amorphous InGaZnO4 of low density (5.24 g/cm³), In atom (neighbours O at 2.07, 2.08, 2.13, 2.17 and 2.23 Å; nearest metal In at 3.24 Å; 4.49 Å from the defect) at an O vacancy (charge +1; the missing O was bonded to 2 In and 1 Ga; nearest metals Ga at 1.8 Å, In at 2.3 Å, In at 2.4 Å, Ga at 3.2 Å and In at 3.4 Å) by LAK on r²SCAN geometries (remark: not checked against measurements; a learned potential made the glass; the isotropic part lacks core polarization; this form is never the stable one in HSE06) -> A_iso(¹¹⁵In) 65.3 MHz, A_min(¹¹⁵In) (hyperfine principal value of smallest magnitude) 63.8 MHz, ¹¹⁵In HFCC (intermediate-magnitude principal component) 63.9 MHz, ¹¹⁵In HFCC (largest-magnitude principal component) 68.3 MHz